Compound  Symmetry  System  Method  Remark  Result
ZnO  P63mc  slip by 1/3[-1-123] on (11-22), between atomic planes 1.04 Å apart  DFT-r2SCAN  -  modulus of the Burgers vector for this slip 6.134 Å
otherwise H-covered Si(001)-(2×1) with SB steps (nonrebonded)  -  reaction SiH3Cl(g) → SiH3* + Cl* (dissociative adsorption) at two neighbouring atoms of a step's edge (bare Si and bare Si), cell cross-section 4.73 nm² parallel to the surface  r2SCAN+rVV10  not checked against measurements  adsorption energy before reaction, E(adsorbed) − E(separated) -0.30 eV; energy change on going from the separated reactants to the product -2.30 eV
rutile polymorph of TiO₂  -  (001) epilayer, in-plane biaxial strain -3%, space group P42/mnm, rutile prototype axes a ≤ b, monodomain, strain clamped, T = 0 K  r2SCAN+rVV10 with its own Born charges and ε∞  this method missed its lab check; undoped rutile TiO2 comes out much too soft  ε_s along a 146; static κ along the b axis 146; zero-frequency relative permittivity for E ∥ c 222
neon–mercury neutral-atom pair in isolation  -  in the lowest electronic state located  scalar-relativistic r2SCAN  -  HOMO eigenvalue at an interatomic distance of 1.2 Å -2.69 eV; HOMO eigenvalue at an interatomic distance of 1.3 Å -3.11 eV; HOMO eigenvalue at an interatomic distance of 1.4 Å -3.67 eV; HOMO eigenvalue at an interatomic distance of 1.5 Å -4.25 eV; HOMO eigenvalue at an interatomic distance of 1.6 Å -4.78 eV; HOMO eigenvalue at an interatomic distance of 1.8 Å -5.59 eV
gas-phase ligand-exchange reaction SiF₄ + Al(CH₃)₂Cl → SiClF₃ + Al(CH₃)₂F  -  -  CCSD(T)//ωB97X-D3(BJ)  not checked against measurements  enthalpy of reaction at 298 K 35.1 kJ/mol
one Cu atom adsorbed on 4% biaxially tensile-strained free-standing pristine monolayer 1H-WSe₂  -  where the adatom comes to rest  r2SCAN+rVV10  -  atoms-in-molecules (AIM) charge on Cu 0.44 e; r_min(Cu–Se) 2.33 Å; r_min(Cu–W) 2.65 Å
reaction Co(acac)2(g) + 2 SiH3CH3(g) → CoSi2(s) + 4 C2H2(g) + 4 CO(g) + 9 H2(g)  -  acac: acetylacetonate  optB88-vdW//rev-vdW-DF2  this method missed its lab check, putting depositions too far uphill  ΔE_rxn (electronic) 15.33 eV; Δ_rG at 200 °C, p_i = 1 bar for every gas 4.26 eV; Δ_rG at 300 °C, p_i = 1 bar for every gas 2.36 eV; Δ_rG at 400 °C, p_i = 1 bar for every gas 0.43 eV
hexagonal Hf₅ZnSb₃  P6₃/mcm  DFT-r2SCAN optimised crystal structure  PBEsol + Boltzmann transport with a constant relaxation time  the same calculation in r2SCAN missed its lab check on Hall coefficients for a constant mean free path  ordinary low-field Hall coefficient R_H for B ∥ a at 295 K (negative for electrons) 3.20 ×10⁻¹⁰ m³/C; weak-field ordinary Hall constant at 295 K for a c-axis field (positive if hole-like) -12.2 ×10⁻¹⁰ m³/C; 295 K ordinary Hall coeff. (low field, avg. over directions, − for electrons, + for holes) -1.93 ×10⁻¹⁰ m³/C
reaction Ti(N(CH3)2)3Cp(g) + 2 SiH3N(CH3)2(g) → TiSi2(s) + 5 CH3NCH2(g) + 5/2 C2H4(g) + 3 H2(g)  -  -  r2SCAN+rVV10//rev-vdW-DF2  this method missed its lab check, putting depositions too far uphill  ΔE_rxn (electronic) 7.58 eV; Δ_rG at 200 °C, p_i = 1 bar for every gas 1.74 eV; Δ_rG at 300 °C, p_i = 1 bar for every gas 0.66 eV; Δ_rG at 400 °C, p_i = 1 bar for every gas -0.42 eV
oxidative attack of H₂O₂ on the Ge–Sn bond of the Ge(OH)₃–SnH₃ cluster model of GeSn in water  -  +3 explicit H₂O, c(etchant) = 1 mol/L, stepwise oxidation, alternative to the most favorable path found  r2SCAN-D4/SMD//B3LYP-D4  this method missed its lab check  ΔG‡ at 25 °C (maximum rise in G from the reactants or any prior minimum) 95.0 kJ/mol
pristine Cu(111)  -  O atom (bonded to C and Si) of intact adsorbed Si(nPr)(OMe)3, adsorbed at a surface density of 0.67 × 10¹⁴ per cm²  PBEsol ΔSCF on r2SCAN+rVV10 geometries  not checked against measurements  core-level O 1s binding-energy shift (relative to O bonded to C and Si in gaseous Si(nPr)(OMe)3, after adding the adsorbate-free surface's work function) -0.04 eV
gaseous BH2Ph⁺  -  doublet, cation of: phenylborane  ωB97X-D3(BJ)  -  zero-point energy 2.984 eV